DFT results

At the r2SCAN with HSE06 band edges level, Y on Li's site in ferroelectric LiNbO3 (R3c) (in the growth that favours it most, with chemical potentials relative to the elements of -4.99 eV for Y and -1.75 eV for Li) (remark: not checked against measurements) shows a formation energy in the +2 charge state with the Fermi level at the valence band maximum of -6.61 eV and a formation energy (E$_F$ = E$_g$/2) of -1.58 eV. At the HSE level, phosphorus incorporated on the oxygen sublattice ($\mathrm{P_{O}}$) in B-Ta$_2$O$_5$ (C2/c) (on the 8f site with 2 Ta neighbours at a mean 1.92 Å, with the pure elements as reservoirs) (remark: a lower state may be missing; not checked against measurements) shows a formation energy in the +3 charge state with the Fermi level at the valence band maximum of -4.16 eV and a formation energy in the -1 charge state with the Fermi level at the valence band maximum of 11.06 eV. According to r2SCAN with HSE06 band edges, germanium incorporated on the tin sublattice ($\mathrm{Ge_{Sn}}$) in rutile SnO$_2$ (P4$_2$/mnm) (in the growth that favours it most, with chemical potentials relative to the elements of -3.25 eV for Ge and -3.41 eV for Sn) (remark: not checked against measurements) has a formation energy in the +2 charge state with the Fermi level at the valence band maximum of 0.50 eV, a formation energy in the 0 charge state with the Fermi level at the valence band maximum of 0.53 eV and a formation energy (E$_F$ = E$_g$/2) of 0.53 eV. According to r2SCAN+rVV10 with HSE06 band edges, the molybdenum interstitial ($\mathrm{Mo_{i}}$) in trigonal Te (in the growth that favours it most, with chemical potentials relative to the elements of -0.92 eV for Mo) (remark: an unsure finite-size correction; a lower state may be missing; the defect may not keep this charge in a larger cell; not checked against measurements) has a formation energy in the +4 charge state with the Fermi level at the valence band maximum of 2.73 eV. According to r2SCAN with HSE06 band edges, Mn on Al's site in InAl7N8 (Cm) (an ordered alloy, on the 4b site with 4 N neighbours at a mean 1.90 Å, with chemical potentials relative to the elements of -1.12 eV for Mn and -3.06 eV for Al) (remark: not checked against measurements) has a formation energy in the +2 charge state with the Fermi level at the valence band maximum of -1.50 eV, a formation energy in the +1 charge state with the Fermi level at the valence band maximum of -0.58 eV, a formation energy in the 0 charge state with the Fermi level at the valence band maximum of 0.99 eV, a formation energy in the -1 charge state with the Fermi level at the valence band maximum of 3.58 eV and a formation energy (E$_F$ = E$_g$/2) of 0.99 eV. At the r2SCAN with HSE06 band edges level, sulfur incorporated on the oxygen sublattice ($\mathrm{S_{O}}$) in macedonite (PbTiO$_3$) (on the 1b site with 1 Ti neighbours at a mean 1.76 Å, in the growth that favours it most, with chemical potentials relative to the elements of -0.68 eV for S and -2.04 eV for O) (remark: an unsure finite-size correction; not checked against measurements) shows a formation energy in the +6 charge state with the Fermi level at the valence band maximum of -1.03 eV. At the r2SCAN with HSE06 band edges level, molybdenum incorporated on the cerium sublattice ($\mathrm{Mo_{Ce}}$) in ceria (CeO$_2$) (Fm$\bar{3}$m) (in the growth that favours it most, with chemical potentials relative to the elements of -0.45 eV for Mo and -5.29 eV for Ce) (remark: not checked against measurements) shows a formation energy in the +2 charge state with the Fermi level at the valence band maximum of -4.25 eV, a formation energy in the 0 charge state with the Fermi level at the valence band maximum of 1.71 eV and a formation energy (E$_F$ = E$_g$/2) of -0.63 eV. According to r2SCAN+rVV10 with HSE06 band edges, silver incorporated on the boron sublattice ($\mathrm{Ag_{B}}$) in h-BN (in the growth that favours it most, with chemical potentials relative to the elements of 0 eV for Ag and -1.77 eV for B) (remark: not converged with the cell's size; not checked against measurements) has a formation energy in the -2 charge state with the Fermi level at the valence band maximum of 14.63 eV. At the r2SCAN with HSE06 band edges level, potassium incorporated on the silicon sublattice ($\mathrm{K_{Si}}$) in zinc-blende Ge$_{0.5}$Si$_{0.5}$ (F$\bar{4}$3m) (in the growth that favours it most, with chemical potentials relative to the elements of -0.58 eV for K and 0 eV for Si) (remark: not converged with the cell's size; not checked against measurements) shows a formation energy in the +1 charge state with the Fermi level at the valence band maximum of 4.11 eV, a formation energy in the 0 charge state with the Fermi level at the valence band maximum of 4.51 eV, a formation energy in the -1 charge state with the Fermi level at the valence band maximum of 5.26 eV and a formation energy (E$_F$ = E$_g$/2) of 4.51 eV. According to r2SCAN with HSE06 band edges + a polaron self-interaction correction, carbon incorporated on the hafnium sublattice ($\mathrm{C_{Hf}}$) in ordered Hf$_{0.5}$Zr$_{0.5}$O$_2$ (P2$_1$) (an ordered alloy, in the growth that favours it most, with chemical potentials relative to the elements of -1.89 eV for C and -9.21 eV for Hf) (remark: not checked against measurements) has a formation energy in the +1 charge state with the Fermi level at the valence band maximum of 1.04 eV. At the r2SCAN with HSE06 band edges level, the copper interstitial ($\mathrm{Cu_{i}}$) in zircon-type ZrSiO$_4$ (in the growth that favours it most, with chemical potentials relative to the elements of 0 eV for Cu) (remark: a lower state may be missing; not checked against measurements) shows a formation energy in the +2 charge state with the Fermi level at the valence band maximum of -2.47 eV, a formation energy in the +1 charge state with the Fermi level at the valence band maximum of -0.39 eV, a formation energy in the -1 charge state with the Fermi level at the valence band maximum of 10.69 eV and a formation energy (E$_F$ = E$_g$/2) of 2.83 eV. According to r2SCAN with HSE06 band edges, tantalum incorporated on the gallium sublattice ($\mathrm{Ta_{Ga}}$) in ordered Ga$_{0.125}$Al$_{0.875}$N (Cm) (an ordered alloy, in the growth that favours it most, with chemical potentials relative to the elements of -1.4 eV for Ta and 0 eV for Ga) (remark: not checked against measurements) has a formation energy in the +2 charge state with the Fermi level at the valence band maximum of -3.36 eV, a formation energy in the +1 charge state with the Fermi level at the valence band maximum of 0.04 eV, a formation energy in the 0 charge state with the Fermi level at the valence band maximum of 4.12 eV, a formation energy in the -1 charge state with the Fermi level at the valence band maximum of 9.21 eV, a formation energy in the -2 charge state with the Fermi level at the valence band maximum of 14.76 eV and a formation energy (E$_F$ = E$_g$/2) of 1.87 eV. At the r2SCAN+rVV10 with HSE06 band edges level, interstitial Mg in monoclinic As2Se3 (P21/c) (in the growth that favours it most, with chemical potentials relative to the elements of -2.72 eV for Mg) (remark: a lower state may be missing; not checked against measurements) shows a formation energy in the +2 charge state with the Fermi level at the valence band maximum of -0.56 eV, a formation energy in the +1 charge state with the Fermi level at the valence band maximum of 0.78 eV and a formation energy (E$_F$ = E$_g$/2) of 1.44 eV. According to r2SCAN with HSE06 band edges, the ruthenium interstitial ($\mathrm{Ru_{i}}$) in cubic SrTiO$_3$ (in the growth that favours it most, with chemical potentials relative to the elements of 0 eV for Ru) (remark: a lower state may be missing; not checked against measurements) has a formation energy in the +4 charge state with the Fermi level at the valence band maximum of -2.19 eV, a formation energy in the +3 charge state with the Fermi level at the valence band maximum of -1.29 eV, a formation energy in the +2 charge state with the Fermi level at the valence band maximum of 0.76 eV, a formation energy in the +1 charge state with the Fermi level at the valence band maximum of 2.77 eV, a formation energy in the 0 charge state with the Fermi level at the valence band maximum of 5.28 eV and a formation energy (E$_F$ = E$_g$/2) of 3.71 eV. At the r2SCAN+rVV10 with HSE06 band edges level, ruthenium incorporated on the indium sublattice ($\mathrm{Ru_{In}}$) in zinc-blende InAs (in the growth that favours it most, with chemical potentials relative to the elements of -0.34 eV for Ru and -0.19 eV for In) (remark: not checked against measurements) shows a formation energy in the +1 charge state with the Fermi level at the valence band maximum of 1.90 eV and a formation energy (E$_F$ = E$_g$/2) of 2.11 eV. At the r2SCAN with HSE06 band edges level, germanium incorporated on the selenium sublattice ($\mathrm{Ge_{Se}}$) in zinc-blende ZnSe (in the growth that favours it most, with chemical potentials relative to the elements of 0 eV for Ge and -1.7 eV for Se) (remark: not checked against measurements) shows a formation energy in the +2 charge state with the Fermi level at the valence band maximum of 1.30 eV, a formation energy in the +1 charge state with the Fermi level at the valence band maximum of 1.62 eV, a formation energy in the 0 charge state with the Fermi level at the valence band maximum of 2.26 eV, a formation energy in the -2 charge state with the Fermi level at the valence band maximum of 5.62 eV and a formation energy (E$_F$ = E$_g$/2) of 2.26 eV. According to r2SCAN+rVV10 with HSE06 band edges + a polaron self-interaction correction, interstitial N in In3AlAs4 (P-43m) (an ordered alloy, in the growth that favours it most, with chemical potentials relative to the elements of -2.13 eV for N) (remark: a lower state may be missing; not checked against measurements) has a formation energy in the 0 charge state with the Fermi level at the valence band maximum of 4.38 eV and a formation energy (E$_F$ = E$_g$/2) of 4.38 eV. At the r2SCAN with HSE06 band edges level, chlorine incorporated on the silicon sublattice ($\mathrm{Cl_{Si}}$) in beta-MoSi$_2$ (in the growth that favours it most, with chemical potentials relative to the elements of -1.68 eV for Cl and -0.49 eV for Si) (remark: an unsure finite-size correction; not checked against measurements) shows a formation energy in the -1 charge state with the Fermi level at the valence band maximum of 5.82 eV, a formation energy in the -3 charge state with the Fermi level at the valence band maximum of 6.57 eV and a formation energy (E$_F$ = E$_g$/2) of 5.55 eV. At the r2SCAN+rVV10 with HSE06 band edges + a hydrogenic model with r2SCAN's band mass level, interstitial Al in 2H-WS2 (P63/mmc) (in the growth that favours it most, with chemical potentials relative to the elements of -1.09 eV for Al) (remark: a lower state may be missing; not checked against measurements) shows a formation energy in the 0 charge state with the Fermi level at the valence band maximum of 3.90 eV. At the HSE level, magnesium incorporated on the silicon sublattice ($\mathrm{Mg_{Si}}$) in 4H-SiC (on the 2a site with 4 C neighbours at a mean 1.88 Å, with the pure elements as reservoirs) (remark: not checked against measurements) shows a formation energy in the +1 charge state with the Fermi level at the valence band maximum of 4.70 eV. According to r2SCAN+rVV10 with HSE06 band edges, gallium incorporated on the arsenic sublattice ($\mathrm{Ga_{As}}$) in α-As$_2$Te$_3$ (on the 4i site with 6 Te neighbours at a mean 2.88 Å, in the growth that favours it most, with chemical potentials relative to the elements of -0.98 eV for Ga and 0 eV for As) (remark: the defect may not keep this charge in a larger cell; not checked against measurements) has a formation energy in the -1 charge state with the Fermi level at the valence band maximum of 1.32 eV. At the HSE level, antimony incorporated on the beryllium sublattice ($\mathrm{Sb_{Be}}$) in wurtzite BeO (with the pure elements as reservoirs) (remark: not converged with the cell's size; an unsure finite-size correction; not checked against measurements) shows a formation energy in the -5 charge state with the Fermi level at the valence band maximum of 51.62 eV. According to r2SCAN with HSE06 band edges + a hydrogenic model with r2SCAN's band mass, sulfur incorporated on the nitrogen sublattice ($\mathrm{S_{N}}$) in w-InN (with chemical potentials relative to the elements of -1.41 eV for S and -0.2 eV for N) (remark: an unsure finite-size correction; not converged with the cell's size; not checked against measurements) has a formation energy in the 0 charge state with the Fermi level at the valence band maximum of -0.32 eV. At the r2SCAN with HSE06 band edges level, nitrogen incorporated on the oxygen sublattice ($\mathrm{N_{O}}$) in α-Al$_2$O$_3$ (R$\bar{3}$c) (in the growth that favours it most, with chemical potentials relative to the elements of -1.03 eV for N and -4.03 eV for O) (remark: not checked against measurements) shows a formation energy in the +2 charge state with the Fermi level at the valence band maximum of 0.27 eV, a formation energy in the +1 charge state with the Fermi level at the valence band maximum of 1.20 eV, a formation energy in the 0 charge state with the Fermi level at the valence band maximum of 2.60 eV, a formation energy in the -1 charge state with the Fermi level at the valence band maximum of 5.75 eV and a formation energy (E$_F$ = E$_g$/2) of 1.69 eV.